Computed values

## Hg4BeSe3TeS (C2)
r2SCAN results
mixing enthalpy with respect to Imm2 BeHg4Se3Te2 and Imm2 BeHg4Se3S2: -1.269 meV per atom